CuAuSn in I4/mmm, r2SCAN structure
functional: r²SCAN + Boltzmann transport with a constant mean free path
remark: not checked against measurements
transverse orbital magnetoresistance Δρ/ρ (averaged over three axes, with field times mean free path at 100 T nm): 1.9 %
transverse orbital magnetoresistance Δρ/ρ (averaged over three axes, with field times mean free path at 1000 T nm): 40 %
longitudinal orbital magnetoresistance Δρ/ρ (averaged over three axes, with field times mean free path at 100 T nm): 0.65 %
longitudinal orbital magnetoresistance Δρ/ρ (averaged over three axes, with field times mean free path at 1000 T nm): 12 %

gas-phase reaction cod → cyclo[CCCH2CH2CHCHCH2CH2] + H2, cod: 1,5-cyclooctadiene
functional: ωB97M-V//PBE0-D3(BJ)
remark: not checked against measurements
reaction enthalpy at 298 K: 201.4 kJ/mol

the reaction Ru(CO)4* → Ru(CO)3* + CO* on Ru/Si-terminated CsCl-type RuSi(110)
functional: r²SCAN+rVV10//rev-vdW-DF2
remark: the same calculation in rev-vdW-DF2 missed its lab check; an earlier saddle may be higher; it probably has a faster way to split; no saddle was found on the path
energy of the proposed path's top above the adsorbed reactant: 0.38 eV
energy of the proposed path's top relative to the gas-phase reactant: -3.31 eV

SiMe2(NMe2)2 adsorbed on bare α-Al2O3(0001), coverage 0.73 per nm², intact
functional: r²SCAN+rVV10
remark: at best metastable, as a reacted form is lower in r2SCAN+rVV10
shortest bond from adsorbate N to surface Al: 2.03 Å
largest change in Si-N bond length on adsorption: 0.143 Å
largest change in C-N bond length on adsorption: 0.057 Å
largest change in Si-C bond length on adsorption: -0.024 Å

decomposition of adsorbed SiCl3N(C(CH3)(NCH(CH3)2))(CH(CH3)2) to adsorbed SiCl2N(C(CH3)(NCH(CH3)2))(CH(CH3)2) and an adsorbed chlorine atom on the silicon-terminated (111) surface of NiSi2
functional: harmonic transition-state theory on optB88-vdW//rev-vdW-DF2
remark: the same calculation in rev-vdW-DF2 missed its lab check on barriers; the saddle is mainly another motion than the bond's breaking
log10 of the backward rate constant in s⁻¹ (300 °C, per site at unit coverages): -4.0
log10 of the reaction probability per collision from the gas (300 °C): -8.1

SiICH2CHCH2 on Ni/Si-terminated NiSi(111)
functional: r²SCAN+rVV10//rev-vdW-DF2
remark: the same calculation in rev-vdW-DF2 missed its lab check; the surface itself rearranges
formation energy (against CH4(g), SiH4(g), HI(g) and H2(g)): -0.07 eV

low-cristobalite SiO2(101) with 4.9 F per nm², reaction Si* + F* + Hdmae(g) → Si(dmae)* + HF(g) (dmae = 2-dimethylaminoethoxide) at a top Si atom (originally bonded to 3 O and 1 F), 1.63 nm² cell
functional: ωB97M-V//r²SCAN+rVV10
remark: not checked against measurements
reaction energy of the ligand's uptake: -0.16 eV

low-density amorphous InGaZnO4 (5.24 g/cm³), O atom (bonded to 1 In, 1 Ga and 1 Zn; 3.46 Å from the defect) at interstitial H (charge -1; as H on metal; nearest metals In at 1.8 Å, In at 1.9 Å, Zn at 2.6 Å, Ga at 2.8 Å and In at 3.4 Å)
functional: LAK on r²SCAN geometries
remark: such values missed their lab check; a learned potential made the glass; usually not the lowest form at this charge; includes a lasting rearrangement of the glass
quadrupole coupling C_Q of ¹⁷O: 4.66 MHz

an adatom of W on free-standing monolayer 2H-MoSe2
functional: rev-vdW-DF2
remark: the same atoms are lower as another defect; such values missed their lab check
transition level above valence band (0/-1): 1.29 eV
transition level below conduction band (0/-1): 0.21 eV
transition level relative to the vacuum level (0/-1): -4.25 eV

cubic Y2O3 in No. 206, hydrogen at an interstitial site, charge +1, C1 symmetry, atom: the defect's H, with 1 O and 3 Y as neighbours
functional: r²SCAN
single-atom (Einstein) wavenumber (stiffest axis, with all other atoms held): 3173 cm-1
single-atom (Einstein) wavenumber (middle axis, with all other atoms held): 997 cm-1
single-atom (Einstein) wavenumber (softest axis, with all other atoms held): 818 cm-1

C in No. 227, in compression along [100], other stresses relaxed
functional: r²SCAN
true compressive stress (at 24% compressive strain): 227.6 GPa
true compressive stress (at 26% compressive strain): 231.3 GPa
true compressive stress (at 28% compressive strain): 232.2 GPa
true compressive stress (at 30% compressive strain): 228.2 GPa

dissociation of adsorbed CH2NH to adsorbed CHNH and H on Sc/Si-terminated ScSi(010) (unit cell with c < a < b)
functional: optB88-vdW//rev-vdW-DF2
remark: the same calculation in rev-vdW-DF2 missed its lab check
activation barrier from the adsorbed reactant: 0.72 eV
energy of the transition state relative to the gas-phase reactant: -1.08 eV

pristine Pt(111), reaction [C5H6O2]H* + Hf(NMe2)4 → [C5H6O2]Hf(NMe2)3* + HNMe2 (Hf(NMe2)4 = tetrakis(dimethylamido)hafnium) at a full inhibitor layer of acetylacetone (enol) (bound by Hacac → C5H7O2* + ½ H2; 2.4 per nm²), 1.67 nm² cell
functional: rev-vdW-DF2//r²SCAN+rVV10
remark: not checked against measurements
transition-state energy (relative to the separated reactants): -0.59 eV
activation barrier (from the adsorbed state): 0.10 eV
reaction energy (from the separated reactants to the adsorbed products): -1.99 eV
reaction energy (from the separated reactants to the separated products): -1.34 eV

Ti in place of one Ru atom 3.9 Å below the stepped Ru(10-15) surface
functional: rev-vdW-DF2
remark: this method missed its lab check on pure metals
substitution energy (Ti taken from solid Ti, Ru returned to solid Ru): -1.22 eV

a-In–Ga–Zn–O with cation ratio In:Ga:Zn = 4:1:1, In atom (bonded to 6 O; 3.89 Å from the defect) at an O vacancy holding one H (charge -1; as H on metal; the missing O was bonded to 1 In and 2 Ga; nearest metals Zn at 1.7 Å, In at 1.8 Å, In at 2.3 Å, In at 2.4 Å and Ga at 3.5 Å)
functional: r²SCAN
remark: such values missed their lab check, which had only other elements; a learned potential made the glass; metals trap two of the electrons, and in HSE06 such forms are almost never as stable as charge +1
quadrupole coupling C_Q of ¹¹⁵In: 234 MHz
field-gradient asymmetry η: 0.49

SiH2Cl2 adsorption on Ge(100)-2×1 with a single Cl on each atom of every dimer, coverage 0.78 per nm², intact
functional: r²SCAN+rVV10
deformation energy of the surface: 0.02 eV
deformation energy of the adsorbate: 0.00 eV
interaction energy of the deformed adsorbate and surface: -0.27 eV
nonlocal dispersion term of the adsorption energy: -0.19 eV
zero-point energy change on adsorption: 0.02 eV
highest harmonic wavenumber of the adsorbate: 2292 cm-1